Simulation summary

formula & symmetry & system & theory & remark & result \\
\hline
amorphous In2O3 & - & O atom (bonded to 3 In at 2.05 to 2.16 Å), defect-free, quenched sample 3 & HSE06 on r2SCAN geometries & such values missed their lab check; a learned potential made the glass & ¹⁷O QCC (C_Q) 5.89 MHz \\
unsupported 6-cation-layer Hf$_{0.5}$Zr$_{0.5}$O$_{2}$ (100) slab cleaved from the monoclinic P21/c phase & - & alternating planes of hafnium and zirconium, uptake of 4 H$_{2}$O per 27 Å² cell on each face & r2SCAN+rVV10 & not checked against measurements; some molecules are loosely bound and turn easily; sensitive to the arrangement of H & magnitude of the vacuum-level offset between the two faces 0.09 eV; ionisation energy change ΔIE from the bare film (bulk band-edge reference, two-face average) -0.11 eV \\
a-Al$_{2}$O$_{3}$ with a surface OH coverage of 7.2 per nm² & - & reaction Mo(CO)6 → Mo(CO)5* + CO at a full inhibitor layer of aniline (bound by aniline + OH* → C6H6N* + H2O; 4.5 per nm²), A = 1.11 nm² per cell & rev-vdW-DF2//r2SCAN+rVV10 & not checked against measurements; from a constrained structure, not a true saddle; one patch of a glass that a learned potential made; the slab has a lower form & E$_{TS}$ relative to the separated reactants 7.54 eV; activation barrier from the adsorbed state 7.82 eV \\
a-InGaZnO (In:Ga:Zn = 5:1:3) & - & O vacancy (charge +1; the missing O was bonded to 2 In, 1 Ga and 1 Zn; nearest metals In at 2.1 Å, Zn at 2.3 Å, In at 2.6 Å, In at 3.2 Å and Ga at 3.2 Å) & DFT-r2SCAN & not checked against measurements; a learned potential made the glass; it may ionize in a larger cell; this form is never the stable one in HSE06 & root-mean-square width of the entire electron spin resonance spectrum arising from indium, gallium and hydrogen hyperfine interactions 412.1 mT; RMS field spread σ$_{B}$ of the whole In, Ga and H EPR hyperfine pattern about its center of gravity (largest single-nucleus contribution excluded) 27.2 mT; spin participation ratio (as a fraction of a cell of about 170 atoms) 0.045 \\
gas-phase reaction GeMe2(NH2)2 → GeMe2(NH2) + NH2 & - & - & a collision-limit estimate on ωB97M(2)//PBE0-D3(BJ) & not checked against measurements & log10 of the upper limit to the high-pressure-limit rate constant (s⁻¹) at 200 °C -22.4; log10 of the upper limit to the high-pressure-limit rate constant (s⁻¹) at 300 °C -15.2; log10 of the upper limit to the high-pressure-limit rate constant (s⁻¹) at 400 °C -10.2 \\
the coincidence interface of Ir(111) with N-terminated wurtzite AlN(000-1) & - & matched at 4:3 surface cells, rotated by 30°, AlN strained by 1% and 1% & RPBE & not checked against measurements; an idealized interface; its electronic or magnetic state is unsure & cleavage work within the iridium, leaving the interfacial iridium layer attached 4.22 J/m2 \\
gaseous RuI(CO)2⁺ & - & singlet, cation of: dicarbonyliodoruthenium & ωB97M-V//ωB97X-D3(BJ) & - & ΔE(singlet → triplet) excluding zero-point energy 0.35 eV \\
the gas-phase dissociation ZnMe(nPr) → ZnMe + nPr & - & - & CCSD(T)//ωB97X-D3(BJ) & not checked against measurements & bond dissociation energy at 0 K 3.06 eV \\
shorted capacitor of monoclinic (P21/c) HfO2 (001) between Ti-ended TiN(111) electrodes & - & 8 cation planes thick, clamped to the polar phase's lattice, twofold axis a along the polar phase's long axis, rock-salt TiN strained to fit the film, abrupt single-domain model & PBEsol with a finer k-mesh on r2SCAN+rVV10 geometries & the same calculation in HSE06 missed its lab check & Schottky barrier for electrons, averaged over the two electrodes 0.41 eV; mean Schottky barrier for holes at the two interfaces 3.59 eV \\
reaction MoHCp(CO)3* + O* → MoHCp(CO)2* + CO2* on Mo(110) & - & - & harmonic transition-state theory on rev-vdW-DF2 & this method missed its lab check on barriers; only an estimate, as no saddle converged & log10(k$_{f}$/s⁻¹) at 200 °C, per site at unit coverages -4.8; log10(k$_{f}$/s⁻¹) at 300 °C, per site at unit coverages -1.7; log10(k$_{f}$/s⁻¹) at 400 °C, per site at unit coverages 0.6; log10 k$_{b}$ (s⁻¹ per site, unit coverages) at 300 °C 6.2 \\
bare Cu(111) surface & - & inhibitor layer of benzaldehyde (bound by benzaldehyde → C7H5O* + ½ H2), A = 1.48 nm² per cell & RPBE//r2SCAN+rVV10 & r2SCAN+rVV10 missed its lab check on layers' densities and losses; the full layer is unfavourable at 200 °C and 100 Pa; this layer may not form & saturation coverage, until sites run out or further molecules gain over 0.5 eV less than the first 4.0 molecules per nm² \\
interstitial O$_{2}$ in a-InGaZnO with In:Ga:Zn = 2:3:1 & - & relative to gas-phase O$_{2}$ with the Fermi level at the bottom of the conduction band, in the configuration beside a void that for defect charge 0 is triplet O$_{2}$, one oxygen atom bonded to indium at 2.56 Å and the other to no metal & HSE06 (relaxed in HSE06) & a learned potential made the glass; not checked against measurements, and a related check on crystals missed; without dispersion; one site in one model & formation energy in charge state 0 1.24 eV; formation energy in charge state -1 0.66 eV; formation energy in charge state -2 -0.16 eV \\
the gas-phase ion-pair formation e⁻ + THF → C4H7O⁺ (SMILES [CH]1CCCO1) + H⁻ + e⁻ & - & parent molecule: tetrahydrofuran & r2SCAN-D4//ωB97X-D3(BJ) & not checked against measurements & thermodynamic threshold (T = 0 K) 9.34 eV \\
gas-phase electron-impact dissociative ionization GeFI + e⁻ → I⁺ + GeF + 2e⁻ & - & - & CCSD(T)//ωB97X-D3(BJ) & not checked against measurements & thermodynamic threshold (T = 0 K) 13.06 eV \\
oxygen vacancy in TiN(001)/a-ZrO$_{2}$/TiN(001) stack (+5.2 O/nm²) & - & distance to the outermost electrode plane 2.0 Å, interface 2, neighbours: 1 Ti, 2 Zr, sheet density 8.6×10¹³ cm⁻² & DFT-HSE06 & one site in one model; the defect moves or rebonds away from this site; includes another atom's leaving its site & electron transfer to the electrode from the defect (QTAIM/Bader), number of electrons 1.05 \\
TiPdGe & Pnma & r2SCAN structure, axes b < a < c & LAK + Boltzmann transport with a constant relaxation time & the same calculation in r2SCAN missed its lab check on Hall coefficients for a constant mean free path; its Fermi surface is small, so slight doping could change this greatly & ordinary Hall coefficient for B ∥ a and ω$_{cτ}$ ≪ 1 at 295 K (R$_{H}$ < 0 for electrons) -4.23 ×10⁻¹⁰ m³/C; normal Hall coefficient at 295 K (low field along b, negative for n-type conduction) 68.4 ×10⁻¹⁰ m³/C; ordinary weak-field Hall coefficient at 295 K with the field along the c axis (negative for electron-like carriers) 18.7 ×10⁻¹⁰ m³/C; ordinary Hall effect (OHE) coefficient averaged over orientations at 295 K (weak field, negative for electrons) 27.6 ×10⁻¹⁰ m³/C \\